| crystal | symmetry | case | theory | remark | result |
|---|---|---|---|---|---|
| BiSbTe3 | P2/m | Ge on Te's site, an ordered alloy, on the 2n site with 1 Sb + 2 Bi neighbours at a mean 3.04 Å | DD-RSH-CAM | - | nearest-neighbor Ge-Sb distance (charge state 0) 2.80 Å; off-centre displacement of the Ge atom at charge 0 0.30 Å; nearest-neighbor Ge-Sb distance (charge state -2) 2.80 Å; off-centre displacement of the Ge atom at charge -2 0.26 Å |
| surface obtained by adding 6.1 H atoms per nm² to bare Cu(111) | - | recoil ejection of CuH from the surface, outward kick normal to the surface on all of CuH including shared ligands, 9 Cu-Cu, 1 Cu-H, 2 H-Cu bonds to the surface, Cu 0.94 Å below the highest atom, A = 0.66 nm², T = 0 K | r2SCAN molecular dynamics | not checked against measurements | estimated outward kinetic energy of the ejected Cu atom after a recoil of 5.365 eV 0.04 eV; estimated outward kinetic energy of the ejected Cu atom after a recoil of 5.66 eV 0.29 eV; estimated outward kinetic energy E$_{k}$ retained by CuH after ejection by a recoil of 5.971 eV 0.46 eV; estimated outward kinetic energy E$_{k}$ retained by CuH after ejection by a recoil of 7.308 eV 1.75 eV |